Crystal & Space group & Case & Functional & Remark & Result \\
\hline
bare monoclinic ZrO2(-111) & - & surface Zr atom (bonded to 6 O, and to F of the adsorbate; 1.6 Å below the adsorbate-free surface's top heavy atom; one of 3 alike) beside reacted NF3 (split into NO (with O from the slab, with no bond to the surface) and 3 × F (on Zr)), coverage 0.75 per nm² & r2SCAN on r2SCAN+rVV10 geometries & other products may be lower & ground-state partial charge on Zr from Bader analysis 2.66 e; Bader charge on core-ionised Zr, counting the hole's positive charge 2.72 e; spread of initial-state Zr 3d5/2 binding-energy shifts over like sites (maximum minus minimum) 0.14 eV \\
ZrSiO4 & I41/amd & F on O's site, charge +1, atom: Zr with 7 O at 2.04 to 2.30 Å and 1 F at 2.31 Å, 2.3 Å from the defect & r2SCAN meta-GGA & - & ground-state q_Bader(Zr) 2.74 e; Δq_Bader(Zr) relative to the pristine bulk -0.01 e \\
AlNi & Pm-3m & Zr diffusion by exchange with a vacancy, substitutional on the Al site, paired with V_Al & r2SCAN meta-GGA & - & Q_B(Zr, TS) from Bader charge analysis 1.50 e; transition-state zirconium magnetic moment 0.0 μB; relaxation volume at the saddle point 10.0 Å³; shortest Zr–Ni separation in the transition-state geometry 2.52 Å; shortest Zr–Al separation in the transition-state geometry 2.88 Å \\
amorphous InGaZnO4 with 6.9 OH per nm² & - & Zr atom (bonded to 3 N and 5 C, and to O of the surface) of intact adsorbed ZrCp(NMe2)3, coverage 0.86 per nm² & r2SCAN on r2SCAN+rVV10 geometries & one small patch, and a learned potential made the glass; the surface is metastable, as it has a lower form; at best metastable, as a reacted form is lower & ground-state partial charge on Zr from Bader analysis 2.35 e; Bader charge on core-ionised Zr, counting the hole's positive charge 2.20 e; Bader electron gain ΔN of the adsorbate in response to core ionization (overestimates the transferred charge) 0.25 \\